When Hg₂W₃MoSe₈ (P3̄m1) (temperature: 300) is calculated with r2SCAN+rVV10, the lattice thermal conductivity along c at 300 K by the Boltzmann equation in r2SCAN is 0.20 W/(m K).
When Ag₂AuGe₂Si₃P₆ (I4̄2m) (temperature: 300) is calculated with DFT-r2SCAN, the lattice thermal conductivity along c at 300 K by the Boltzmann equation in r2SCAN is 0.75 W/(m K).
When BeGa₂O₄ (I4̄2d) (temperature: 300) is calculated with DFT-r2SCAN, the lattice thermal conductivity along c at 300 K by the Boltzmann equation in r2SCAN is 25.65 W/(m K).
When ZnGa₂GeN₄ (Pmn2₁) (temperature: 300, grain: 20) is calculated with DFT-r2SCAN, the lattice thermal conductivity along c at 300 K by the Boltzmann equation in r2SCAN is 95.43 W/(m K).
When BeGeN2 (Pna21) (temperature: 300) is calculated with DFT-r2SCAN, the lattice thermal conductivity along c at 300 K by the Boltzmann equation in r2SCAN is 68.81 W/(m K).
When Sr₆GeN₂Se (Pmn2₁) (temperature: 300) is calculated with DFT-r2SCAN, the lattice thermal conductivity along c at 300 K by the Boltzmann equation in r2SCAN is 1.37 W/(m K).
When NaLiMgSiS4 (Pc) (temperature: 300) is calculated with r2SCAN+rVV10, the lattice thermal conductivity along c at 300 K by the Boltzmann equation in r2SCAN is 3.09 W/(m K).
When calcite-type InBO₃ (temperature: 300) is calculated with DFT-r2SCAN, the lattice thermal conductivity along c at 300 K by the Boltzmann equation in r2SCAN is 16.59 W/(m K).